DFT results

- GaN, complex formed by N-site F and Ga-site Mn, in its lowest form at each charge: DFT-HSE06 (remark: it may have changed its form; a charge isn't stable at this strain; not checked against measurements) change in formation energy at +2% biaxial strain in the (001) plane (charge -1, Fermi level at the valence band top) -422 meV